{"compound": "Ir80Si20 in the amorphous state", "system": "melt-quench model, fixed atomic positions", "method": "r2SCAN + Kubo-Greenwood on PBEsol geometries", "remark": "this method missed its lab check on glasses; a learned potential made the glass", "electrical resistivity in the T → 0 limit [uOhm cm]": 130}
{"compound": "IrAl in the amorphous state", "system": "melt-quench model, fixed atomic positions", "method": "PBEsol + Kubo-Greenwood", "remark": "the same calculation in r2SCAN missed its lab check on glasses; a learned potential made the glass", "electrical resistivity in the T → 0 limit [uOhm cm]": 201}
{"compound": "Al1 Pd1", "space_group": "No. 198", "system": "anti-site disordering, chemical long-range order 0.75 on a scale from 0 for random to 1 for ordered, stationary atoms, mean over directions", "method": "LDA + Kubo-Greenwood on PBEsol geometries", "remark": "not checked against measurements", "ρ_res [uOhm cm]": 88.3}
{"compound": "Al3Sc", "space_group": "Pm-3m", "system": "randomly placed Sc atoms on Al sites, 5.8 per 100 lattice sites, or 8% of the Al sites, atoms at rest, averaged over directions", "method": "LDA + Kubo-Greenwood on PBEsol geometries", "remark": "not checked against measurements", "ρ_res [uOhm cm]": 90.1, "residual resistivity per unit defect concentration [μΩ cm per % of sites]": 16}
{"compound": "N1 Ta1", "space_group": "No. 187", "system": "random distribution of H on the N sublattice, 2.9 defects per 100 lattice sites, i.e. 6% of the N sublattice, static lattice, directionally averaged", "method": "r2SCAN + Kubo-Greenwood on PBEsol geometries", "remark": "not checked against measurements; unreliable and perhaps mostly an artifact, as the method gives even the perfect crystal a sizable resistivity; the host has few or slow carriers, so it may be off severalfold", "ρ_res [uOhm cm]": 511, "residual resistivity per unit defect concentration [μΩ cm per % of sites]": 170}
{"compound": "Ni1 Si1", "space_group": "No. 62", "system": "random distribution of Ni on the Si sublattice, 6.2 defects per 100 lattice sites, i.e. 12% of the Si sublattice, static lattice, directionally averaged", "method": "LDA + Kubo-Greenwood on PBEsol geometries", "remark": "not checked against measurements; many defects may have changed form on relaxing; a cell changed shape, which a film might not allow; not fully relaxed", "ρ_res [uOhm cm]": 88.4, "residual resistivity per unit defect concentration [μΩ cm per % of sites]": 14}
{"compound": "Ni2 Si1", "space_group": "No. 62", "system": "oxygen atoms inserted at random interstitial positions, defect-to-lattice-site ratio 3.1:100, frozen ions, orientationally averaged", "method": "PBEsol + Kubo-Greenwood", "remark": "not checked against measurements", "ρ_res [uOhm cm]": 74.4, "residual resistivity per unit defect concentration [μΩ cm per % of sites]": 24}
{"compound": "Al", "space_group": "Fm-3m", "system": "randomly placed interstitial O atoms, 2.9 per 100 lattice sites, atoms at rest, averaged over directions", "method": "r2SCAN + Kubo-Greenwood on PBEsol geometries", "remark": "not checked against measurements", "ρ_res [uOhm cm]": 9.2, "residual resistivity per unit defect concentration [μΩ cm per % of sites]": 3.2}
{"compound": "amorphous Cu65N35", "system": "melt-quenched, atoms at rest", "method": "r2SCAN + Kubo-Greenwood on PBEsol geometries", "remark": "this method missed its lab check on glasses; the cells have too few levels near the Fermi level for a sure extrapolation; the true value may be far higher, owing to localization; some light atoms bonded to each other; partly a metal with trapped N2 molecules; its elements have begun to separate, so it may depend on the cell's size; not fully relaxed; a learned potential made the glass", "electrical resistivity in the T → 0 limit [uOhm cm]": 845}
{"compound": "Mo3 Si1", "space_group": "No. 223", "system": "random distribution of silicon vacancies, 12.0 defects per 100 lattice sites, i.e. 48% of the Si sublattice, static lattice, directionally averaged", "method": "LDA + Kubo-Greenwood on PBEsol geometries", "remark": "not checked against measurements", "ρ_res [uOhm cm]": 85.9, "residual resistivity per unit defect concentration [μΩ cm per % of sites]": 7.2}
{"compound": "Si2 Ti1", "space_group": "No. 70", "system": "random distribution of titanium vacancies, 11.9 defects per 100 lattice sites, i.e. 36% of the Ti sublattice, static lattice, directionally averaged", "method": "r2SCAN + Kubo-Greenwood on PBEsol geometries", "remark": "not checked against measurements", "ρ_res [uOhm cm]": 130, "residual resistivity per unit defect concentration [μΩ cm per % of sites]": 11}
{"compound": "Al1 Ru1", "space_group": "No. 221", "system": "random distribution of Cu on the Ru sublattice, 2.8 defects per 100 lattice sites, i.e. 6% of the Ru sublattice, static lattice, directionally averaged", "method": "LDA + Kubo-Greenwood on PBEsol geometries", "remark": "not checked against measurements", "ρ_res [uOhm cm]": 11.9, "residual resistivity per unit defect concentration [μΩ cm per % of sites]": 4.2}